Q: What does r2SCAN give for a B substitutional complexed with a Si vacancy in c-Si (charge 0, Cs symmetry, local vibrational mode: the highest of 2)?
A: The mode kinetic energy fraction on the defect B is 0.78, the kinetic energy fraction of the mode localized on the larger contributor of the 2 Si neighbors at 2.03 Å from the defect B is 0.11, the lower of the kinetic energy distribution (KED) fractions for the 2 silicon atoms 2.03 Å from the defect's boron is 0.10 and the displacement angle θ relative to ⟨110⟩ (defect B) is 3 °.

Q: What does r2SCAN give for interstitial O complexed with interstitial O in alpha-quartz SiO2 (P3221) (charge 0, C1 symmetry, local vibrational mode: the only one, mainly a stretch of O-O)?
A: The proportion of the vibrational mode's kinetic energy carried by one atom of the defect's oxygen pair is 0.50, the proportion of the vibrational mode's kinetic energy carried by the other atom of the defect's O pair is 0.50 and the angle of the mode eigenvector to the crystallographic c axis at one of the defect's two oxygen atoms is 50 °.